Simulation summary

| Formula | Method | In Hirshfeld charge (product) [e] | Ge Hirshfeld charge (product) [e] |
|---|---|---|---|
| the gas-phase insertion InCl3 + GeH2 → In(GeH2Cl)Cl2 | ωB97X-D3(BJ) | 0.52 | 0.23 |